{"compound": "HfZrCu2Ga2", "space_group": "P-6m2", "system": "P-6m2-ordered, unlike-pair fraction 25%", "method": "rev-vdW-DF2", "remark": "doubtful: it includes the strain energy of another functional's geometry", "formation enthalpy [eV/atom]": -0.43}
{"compound": "ZrIrSi", "space_group": "Pnma", "method": "HSE06", "remark": "doubtful: it includes the strain energy of another functional's geometry", "formation enthalpy [eV/atom]": -1.29}